First-principles data

adsorbate-free c(4×4)β GaAs(001), reaction Bi(CH3)3(g) → Bi(CH3)2* + CH3* (dissociative adsorption) at the two atoms of one dimer (bare As and bare As), for the centre dimer of a block in a cell of 1.28 nm² by HSE06-D3(BJ)//r2SCAN+rVV10 (remark: r2SCAN+rVV10 missed its lab check on barriers) -> energy barrier measured from the adsorbed state 2.01 eV, energy of the transition state above the separated reactants 1.36 eV, reverse barrier 2.59 eV, effective energy barrier (largest climb from any state to any later state on the path) 2.01 eV
elementary step H$_{2}$* → 2 H* on the Si-terminated (111) surface of NiSi$_{2}$ bearing 13.0 preadsorbed Si per nm², 1.15 nm² of surface per periodic cell by rev-vdW-DF2 (remark: this method missed its lab check on clean surfaces' barriers; the surface itself rearranges) -> intrinsic activation energy of the surface step, from the adsorbed reactant 0.59 eV, reverse activation barrier from the separately adsorbed products 1.14 eV, saddle-point energy with respect to the gaseous reactant 0.51 eV
amorphous In-Ga oxide (In:Ga = 3:1), O atom (bonded to 4 In; 3.76 Å from the defect) at interstitial H (charge -1; as H on metal; nearest metals Ga at 1.6 Å, In at 2.3 Å, In at 3.0 Å, Ga at 3.4 Å and In at 3.5 Å) by r2SCAN (remark: such values missed their lab check; a learned potential made the glass; usually not the lowest form at this charge; includes a lasting rearrangement of the glass) -> ¹⁷O NMR quadrupolar coupling parameter C_Q -2.94 MHz, asymmetry η$_{Q}$ of the quadrupole coupling tensor 0.51
clean Mo(110) surface, band of the in-plane vibration of H bonded to three Mo (the lower in wavenumber of 2 such; one mode per cell) at the reacting site after the step NMe2* → MeN=CH2* + H* (earlier: NMe2 is adsorbed alone), cell covering 1.1 square nanometres by r2SCAN+rVV10 (remark: such values missed their lab check in r2SCAN+rVV10; the product may have lower forms) -> ν̃_harm 742 cm⁻¹, vibrational wavenumber in the harmonic approximation with hydrogen exchanged for deuterium 525 cm⁻¹
(110) surface of ZnF$_{2}$ with one extra ZnF$_{2}$ unit, ligand transfer F* + AlCl(CH3)2 → CH3* + AlFCl(CH3), which hands CH3 to the added Zn atom (originally bonded to 5 F), simulation cell with a 1.65 nm² cross-section parallel to the surface by RPBE//r2SCAN+rVV10 (remark: not checked against measurements; a surface atom is also pulled from its site) -> net reaction energy including product desorption, relative to the separated reactants -1.36 eV, reaction energy to the adsorbed products, referenced to the separated reactants, excluding desorption -1.88 eV, desorption energy (E$_{des}$) of the gas-phase product 0.53 eV
F_O defect in a-Ga-Zn-O (Ga/Zn = 2/1), Ga–O bond distances of 1.86, 1.92 and 2.02 Å at this oxygen site before the defect is introduced by HISS (remark: a learned potential made the glass; not checked against measurements; one site in one model) -> Fermi level, counted upwards from the conduction band minimum, at which the ion takes two electrons and parts into a neutral O vacancy and a distant ion (charge +1) 0.08 eV
Mg3CdTe4 (P-43m), Ru on Cd's site, an ordered alloy by DD-RSH-CAM -> distance between Ru and its nearest neighbor Te in the +1 charge state 2.73 Å, distance of the Ru atom from the lattice site, charge +1 0.02 Å, distance between Ru and its nearest neighbor Te in the 0 charge state 2.78 Å, distance of the Ru atom from the lattice site, charge 0 0.01 Å, distance between Ru and its nearest neighbor Te in the -1 charge state 2.78 Å, distance of the Ru atom from the lattice site, charge -1 0.01 Å
4H-silicon carbide, P$_{Si}$–Cl$_{C}$, 4H polytype, charge +2, Cs symmetry, local vibrational mode: the 2nd highest of 3, mostly of atoms other than the defect's P, in a phonon gap by PBEsol at r2SCAN's lattice (remark: its lab check passed, but had no case like this) -> ν$_{harm}$ 668 cm⁻¹
beta-Ga2O3 (C2/m), Os on Ga's site, charge +2, spin 3/2, on the Ga site with 6 O at a mean 2.00 Å, about Cs symmetry, nucleus: Ga with 4 O at 1.81 to 1.93 Å, 3.47 Å from the atom with the most spin, mean of 2 alike by r2SCAN on HSE06 geometries -> ⁶⁹Ga nuclear quadrupole coupling eQV_zz/h 28.4 MHz, integrated spin magnetization in the atom's Voronoi volume 0.004 electrons
SiO$_{2}$ (amorphous, 4.1 surface OH per nm²), C atom (in C6H16NSi; bonded to 3 H and C; one of 4 alike) of reacted SiH3(NiPr2) (split into C6H16NSi (on O) and H (on Si)), at a coverage of 0.69/nm² by PBEsol ΔSCF on r2SCAN+rVV10 geometries (remark: not checked against measurements; one small patch, and a learned potential made the glass; the surface is metastable, as it has a lower form; other products may be lower) -> BE(C 1s) − BE(C 1s, C bonded to 3 H and C in SiH$_{3}$(NiPr$_{2}$) gas) -0.23 eV
p(2×2) asymmetric-dimer reconstruction of clean Ge(100), C atom (bonded to 3 H and N; one of 8 alike) of intact adsorbed Sn(NMe2)4, at a coverage of 0.78/nm² by r2SCAN on r2SCAN+rVV10 geometries (remark: at best metastable, as a reacted form is lower) -> ground-state Bader charge of C 0.31 e, range of initial-state C 1s core-level shifts among like atoms (max − min) 0.64 eV
hafnium carbide (Fm-3m), Co diffusion by exchange with a vacancy, occupying the Hf lattice site, associated with a missing Hf atom by optB86b-vdW on r2SCAN geometries -> magnetic moment of Co at the transition state 0.27 μ_B
Si(001)-(2×1):H surface (termination intact outside the sites involved), band of the bend of GeH bonded to Ge and two Si (2 modes per cell) at the reacting site after the step SbH3(g) → SbH2* + H* (at the two atoms of one dimer (bare Ge and bare Ge)), cell covering 2.4 square nanometres by PBEsol (remark: not checked against measurements; another conformer than in r2SCAN+rVV10; the product may have lower forms) -> surface-normal component of the infrared intensity per cell 0.4 km/mol
zinc blende GaN with Li on 4.17% of the cation sites and Si on 8.33% of the cation sites, stress-free, one quasi-random Ga42Si4Li2N48 cell by PBEsol (remark: not checked against measurements) -> a-axis length 4.472 Å
Ga-Zn-O in the amorphous phase (Ga:Zn at. ratio 1:5), 78 O atoms, defect-free, melt-quenched sample 7 by r2SCAN (remark: not checked against measurements; a learned potential made the glass) -> standard deviation of per-atom O 1s binding-energy shifts in the initial-state approximation 0.33 eV, most negative O 1s core-level binding-energy shift from the average (initial-state approximation) -0.82 eV, highest initial-state O 1s binding energy minus the mean for the same atoms 0.79 eV
Ta/Au(111) (single adatom, 3% biaxial compression) by RPBE (remark: the same calculation in r2SCAN+rVV10 missed its lab check on metal adatoms; a lower site may have been missed; the adatom is metastable, as it's lower once it enters or rearranges the surface; functionals disagree on its spin) -> E$_{ads}$ (vs. isolated atom, negative = bound) -4.603 eV
interstitial-type O defect near the interface of an orthorhombic Hf$_{0.5}$Zr$_{0.5}$O$_{2}$(100) layer on non-crystalline SiO$_{2}$, 1.6 Å into the orthorhombic Hf0.5Zr0.5O2 from interface 2, bonded to 2 Hf + 1 O + 1 Zr at charge +2, bonded to 1 Hf + 2 Zr at charge -2 by HSE06 (remark: one site in one model; this method missed its lab check) -> isotropic O-17 hyperfine coupling constant of the atom with the largest spin density, charge state +1 -61.1 MHz
NbN (P-6m2), interstitial Fe by RPBE on r2SCAN geometries (remark: not checked against measurements) -> E$_{sol}$(Fe) vs. bulk Fe 6.23 eV
Ga-Zn-O in the amorphous phase (Ga:Zn at. ratio 1:1), O atom (bonded to 2 Ga and 1 Zn; 3.47 Å from the defect) at interstitial H (charge +1; as a hydroxyl; nearest metals Zn at 2.5 Å, Ga at 2.5 Å, Ga at 2.5 Å, Ga at 2.6 Å and Zn at 2.8 Å) by LAK on r2SCAN geometries (remark: such values missed their lab check; a learned potential made the glass; includes a lasting rearrangement of the glass) -> ¹⁷O NMR quadrupolar coupling parameter C_Q 5.11 MHz
intermediate complex in the ligand exchange Mo(CH$_{2}$CHCH$_{2}$)$_{4}$ + BH$_{3}$ → MoH(CH$_{2}$CHCH$_{2}$)$_{3}$ + BH$_{2}$CH$_{2}$CHCH$_{2}$ in the gas phase, singlet state, old and new bonds both present by ωB97X-D3(BJ) -> ΔS(298 K, 1 bar) relative to separated reactants -137.5 J/(mol K), overall charge on the first reactant's atoms by Hirshfeld (stockholder) partitioning 0.30 e
zircon-type hafnium silicate, Fe$_{i}$, at the global minimum of its migration energy profile by HSE06 (remark: not checked against measurements) -> relaxation volume in charge state 0 7.7 Å^3
In-Zn-O in the amorphous phase (In:Zn at. ratio 2:1), O atom (neighbours Zn at 2.03 Å (which has 4 O), Zn at 2.08 Å (4 O), In at 2.09 Å (5 O), In at 2.17 Å (5 O); 3.36 Å from the defect) at an O vacancy (charge +2; the missing O was bonded to 3 In; nearest metals In at 2.0 Å, In at 2.3 Å, Zn at 3.3 Å, In at 3.3 Å and In at 3.6 Å) by HSE06 ΔSCF on r2SCAN geometries (remark: not checked against measurements; a learned potential made the glass; the structure isn't a minimum in HSE06; includes a lasting rearrangement of the glass; without the cell's charged background, about 0.2 eV higher per unit of positive charge) -> XPS chemical shift ΔE$_{b}$ of the O 1s level relative to its mean in the defect-free film -0.10 eV
AlH2(iPr-amd) adsorbed on Al/Cu-terminated θ-CuAl2(101), iPr-amd: N,N'-diisopropylacetamidinate by rev-vdW-DF2 (remark: this method missed its lab check on binding energies) -> harmonic ΔG$_{ads}$ at 200 °C, 10 Pa 0.11 eV, harmonic ΔG$_{ads}$ at 300 °C, 10 Pa 0.42 eV, harmonic ΔG$_{ads}$ at 400 °C, 10 Pa 0.72 eV
Al(CH$_{3}$CH(CH$_{2}$)CH$_{3}$)2Cp adsorbed on the Al termination of NiAl(100) by optB88-vdW//rev-vdW-DF2 (remark: the same calculation in rev-vdW-DF2 missed its lab check on binding energies; a bond is so stretched that an adsorbate may be little more than its pieces; an adsorbate's ring lies on the surface, and has nearly left its metal) -> harmonic ΔG$_{ads}$ at 200 °C, 10 Pa -1.56 eV, harmonic ΔG$_{ads}$ at 300 °C, 10 Pa -1.22 eV, harmonic ΔG$_{ads}$ at 400 °C, 10 Pa -0.89 eV